Computed values

## RuAl/Hf0.5Zr0.5O2/RuAl capacitor (polar Pca2_1 (001) film, (110) electrodes, short-circuited), 8 cation planes thick, ordered alloy, CsCl-type RuAl strained to fit the film, abrupt single-domain model, polarization counted from cubic fluorite, with 1/2 F added for each outermost cation at its top interface, polarized toward the top interface, at the interface that the polarization points away from
r2SCAN+rVV10 results
remark: not checked against measurements
area-normalised count of contacts from film zirconium to electrode ruthenium: 6.3 per nm²
minimum distance between Zr in the film and Ru in the electrode: 2.73 Å
mean interfacial bond length between film Zr and electrode Ru: 3.28 Å
area-normalised count of contacts from film hafnium to electrode ruthenium: 6.3 per nm²
minimum distance between Hf in the film and Ru in the electrode: 2.78 Å
mean interfacial bond length between film Hf and electrode Ru: 3.34 Å